First-principles data

We ran ωB97M-V/C-PCM//B3LYP-D4 on H<sub>3</sub>PO<sub>4</sub>(aq) cleavage of the Si-O linkage in SiF<sub>3</sub>-OAl(OH)<sub>3</sub>⁻, a cluster representing Al silicate (3 additional explicit H₂O, etchant at 1 mol L⁻¹, associative reaction path) (remark: this method missed its lab check; the change with temperature is unreliable; the metal has fewer neighbors than in many solids, so may react far more easily than its film; the metal may hold too few waters; forms with a further bridge, which can be much lower, were left out) and found that its log10 of the Eyring rate constant per bond (s⁻¹) at 80 °C and 1 M etchant is 5.9 and its log10 of the Eyring rate constant per bond (s⁻¹) at 160 °C and 1 M etchant is 5.8. When a surface Zr atom (bonded to 6 O, and to Co of the adsorbate; 1.1 Å below the adsorbate-free surface's top heavy atom) beside intact adsorbed CoCp(CO)2 on pristine (-111) facet of m-ZrO<sub>2</sub> (areal coverage of 0.75 per square nanometer) is calculated with r²SCAN+rVV10, the smallest bond length d(Zr–O) is 2.08 Å, the largest bonded Zr–O distance is 2.27 Å and the Zr–Co bond length to the adsorbate is 3.34 Å. When Si-substituted Hf<sub>0.25</sub>Zr<sub>0.75</sub>O<sub>2</sub> with the tetragonal P42/nmc structure and an Si cation fraction of 6.25% (fully relaxed Zr<sub>23</sub>Hf<sub>7</sub>Si<sub>2</sub>O<sub>64</sub> supercell, one special quasi-random structure) is calculated with LDA (remark: not checked against measurements), the min(a<sub>pc</sub>, b<sub>pc</sub>, c<sub>pc</sub>) is 5.009 Å, the intermediate edge length of the pseudocubic cell is 5.016 Å and the longest pseudocubic lattice parameter is 5.121 Å. When the Si–vacancy complex (Si<sub>In</sub>–V<sub>P</sub>) in zinc-blende InP (F-43m) (charge 0, Cs symmetry, local vibrational mode: the 5th highest of 6, in a phonon gap) is calculated with r²SCAN, the kinetic energy distribution (KED) fraction for the Si atom in the defect is 0.33, the squared amplitude of the normalized mass-weighted eigenvector on a P atom 2.38 Å from the defect Si is 0.14, the fraction of the mode's kinetic energy on a nearby In atom (largest contribution among 3 such atoms) is 0.11, the normalized kinetic energy distribution (KED) weight of the In atom contributing 2nd most to the mode out of 3 nearby is 0.07, the mode kinetic energy fraction on the 3rd-largest contributor of 3 nearby In atoms is 0.06 and the squared amplitude of the normalised mass-weighted eigenvector on a P atom 2.36 Å from the defect Si, larger of 2 such values is 0.03. We ran PBEsol on r²SCAN geometries on an Ge atom inserted into amorphous AlN (defect charge 0, energetically preferred site of each cell, arithmetic mean over cells) (remark: not checked against measurements; a learned potential made the glass) and found that its solution energy relative to bulk Ge is 1.76 eV and its insertion energy relative to an isolated Ge atom is -2.39 eV. We ran r²SCAN with HSE06 band edges on Mg-site Rh (Rh<sub>Mg</sub>) in normal spinel Al<sub>2</sub>MgO<sub>4</sub> (optimal growth conditions for doping, Rh at 0 eV and Mg at -4.68 eV on a chemical-potential scale where the pure elements are 0) (remark: an unsure finite-size correction; not checked against measurements) and found that its formation energy (charge +3, Fermi level at VBM) is -2.68 eV and its formation energy (charge -3, Fermi level at VBM) is 21.16 eV. We ran rev-vdW-DF2 on the dissociation of adsorbed SiHF<sub>2</sub> into adsorbed SiF<sub>2</sub> and adsorbed H on the Si-terminated (021) surface of ZrSi<sub>2</sub> (c < a < b setting) and found that its d(Si–H) at the transition state for the bond being cleaved is 2.13 Å, its modulus of the imaginary harmonic frequency of the transition structure on a rigid slab is 630 cm⁻¹, its q<sub>Bader</sub>(ads) at the TS is -0.61 e and its zero-point energy contribution to the forward activation barrier is -0.11 eV. We ran rev-vdW-DF2 on an ordered monolayer of the carboxylic acid C8H8O2 (R-COOH → RCOO* + ½ H2, R = benzyl) on adsorbate-free Au(111) surface (1-molecule cell, 3.43 molecules/nm²) (remark: this kind of calculation missed its lab check; such changes were mostly too negative; without the herringbone reconstruction) and found that its work function change upon coating is -0.67 eV. When the reaction NiCp(NO)* → Ni(Cp)* + NO* on Si-terminated NiSi2(111) precovered with 7.8 Cl per nm² (supercell area of 1.15 nm²) is calculated with optB88-vdW//rev-vdW-DF2 (remark: the same calculation in rev-vdW-DF2 missed its lab check on clean surfaces' barriers; an adsorbed state may be short-lived; the surface itself rearranges; the layer rearranges into a higher form than its reference, and a lower one may exist; only an estimate, as no saddle converged), the forward activation barrier from the adsorbed reactant is 0.84 eV. When interstitial C near the interface of nitrided SiO2 on 4H-SiC(11-20) (7.3 Å into the 4H-SiC from interface 2, bonded to 1 C + 2 Si at charge +2, bonded to 1 C + 3 Si at charge -2) is calculated with HSE06 (remark: one site in one model), the total spin magnetization in charge state 0 is 2 μ_B, the shortest bond length of the C atom, to C, charge state 0 is 1.358 Å, the q<sub>IAO</sub>(C), charge state 0 is -0.61 e and the maximum Hirshfeld spin moment on a single atom (C), charge state 0 is 0.54 μ_B. When the In–Se complex (In<sub>Si</sub>–Se<sub>Si</sub>) in diamond cubic Si (Fd-3m) (most stable geometry for each charge state) is calculated with HSE06, the (+1/0) charge transition level above the VBM is 0.93 eV, the pressure coefficient of the (+1/0) charge transition level with respect to the valence band edge is -5 meV/GPa and the d(E<sub>C</sub> − E<sub>T</sub>)/dp, +1/0 level is -13 meV/GPa. We ran G0W0@ωB97X-D3(BJ)//ωB97X-D3(BJ) on gaseous Al(tBu)2 (name: bis(tert-butyl)aluminium) (remark: not checked against measurements) and found that its binding energy of occupied level 7, counted from the highest, with levels of like energy grouped is 11.8 eV, its binding energy of occupied level 8, counted from the highest, with levels of like energy grouped is 13.1 eV, its binding energy of occupied level 9, counted from the highest, with levels of like energy grouped is 13.5 eV, its binding energy of occupied level 10, counted from the highest, with levels of like energy grouped is 13.7 eV, its binding energy of occupied level 11, counted from the highest, with levels of like energy grouped is 14.8 eV and its binding energy of occupied level 12, counted from the highest, with levels of like energy grouped is 15.2 eV. We ran r²SCAN+rVV10 on Ge(111) bearing one H per top Ge atom, following adsorption of 1.6 HCl per nm² (1.25 nm² supercell) (remark: a rebuilt layer, which a real surface needn't reach; from a provisional projection) and found that its mean H-Cl ICOHP for added H bonded to 1 Cl is -7.66 eV and its average H–Cl ICOBI of added H atoms coordinated to 1 Cl is 0.87. When the aqueous H<sub>2</sub>O<sub>2</sub>/F⁻ oxidation of the Si-C bond in Si(OSiH<sub>3</sub>)<sub>2</sub>(OH)-CH<sub>3</sub> (a SiCOH low-k cluster model) (extra explicit H2O: 3, etchant: 1 M and preassociated, oxidation: multistep) is calculated with ωB97M-V/C-PCM//B3LYP-D4 (remark: this method missed its lab check), the Gibbs free energy of the reactant complex relative to the separated reactants at 25 °C is 17.9 kJ mol⁻¹, the free energy of the adduct intermediate relative to the isolated reactants at 25 °C is 65.5 kJ mol⁻¹ and the ΔG of the product complex vs. separated reactants (25 °C) is -322.3 kJ mol⁻¹. When a bilayer of GaSe-type GaInS2 (S-Ga-In-S from the bottom) on GaSe with its upper layer shifted 7/12 of the cell's long diagonal from AbbA AbbA stacking (sites lettered from the bottom, anions in capitals, strained to a common lattice, AbbA BccB is at 1/3) is calculated with r²SCAN+rVV10 (remark: not checked against measurements), the total energy minus that of the AbbA BccB stacking sequence is 9.05 meV per unit cell, the interlayer distance between facing atomic planes is 3.288 Å and the potential step (top vacuum minus bottom vacuum) is -389.0 mV. When the aqueous oxidation of the Ge-Ge bond of Ge(GeH3)3-GeH3 (a cluster model of germanium) by ClO⁻ (3 further explicit waters, etchant at 1 mol/L, one-step oxidation) is calculated with ωB97M-V/C-PCM//B3LYP-D4 (remark: this method missed its lab check; the change with temperature is unreliable; only the oxidant's O transfer was searched, and its Cl transfer may be much faster; ωB97M-V's barriers for Ge and SiGe are far above those from measured etch rates), the log10 of the Eyring rate constant per bond (s⁻¹) at 80 °C and 1 M etchant is -5.6.